{"compound": "Ta2S (tantalum sulfide)", "space_group": "P4/nmm, tetragonal", "method": "r2SCAN+rVV10", "plasma frequency [eV]": 3.46, "rms Fermi velocity [×10⁵ m/s]": 3.52, "resistivity times mean free path [×10⁻¹⁶ Ω m²]": 17.5, "lowest plasma frequency [eV]": 2.63, "highest plasma frequency [eV]": 3.81, "resistivity times mean free path along best axis [×10⁻¹⁶ Ω m²]": 14.4}